At the HSE06@PBE level, epsilon-Bi₂O₃ [Pccn] ((100)-plane biaxial strain: -1%) shows a calculated smallest valence-to-conduction band gap at the same k-point of 3.270 eV. In experiments on unstrained Bi2O3 (β, tetragonal, P-421c), the band gap is 2.58 eV.
According to PBE, WMoSeTe3 [P3m1] has a calculated smallest valence-to-conduction band gap at the same k-point of 0.576 eV.
According to PBE0, hafnium titanium oxide (HfTiO₄) [I4̄m2] (at a pressure of 20 GPa) has a calculated smallest valence-to-conduction band gap at the same k-point of 5.089 eV.
At the HSEsol level, magnesium vanadium oxide (MgV₂O₆) [C2/m] shows a calculated smallest valence-to-conduction band gap at the same k-point of 4.076 eV.